Calculated properties

* 4H-silicon carbide (space group P6$_{3}$mc, #186), sodium incorporated on the carbon sublattice (NaC), 4H structure, Na relaxed to an interstitial-like position next to the vacant hexagonal carbon site, defect charge +3, excluding scattering by free carriers, mean over crystal directions: r2SCAN + T-matrix and Boltzmann transport (remark: this method missed its lab check on dopants that give free carriers; the defect's scattering is probably a little low) κ$_{ph}$ (T = 300 K, n$_{def}$ = 1 × 10¹⁷ cm⁻³) 425 W m-1 K-1, phonon thermal conductivity at room temperature and a defect density of 1 × 10¹⁸ cm⁻³ 399 W m-1 K-1, phonon contribution to the thermal conductivity at room temperature with 1 × 10¹⁹ defects per cm³ 300 W m-1 K-1, lattice thermal conductivity (LTC) with 1 × 10^20 defects/cm^3 at room temperature 137 W m-1 K-1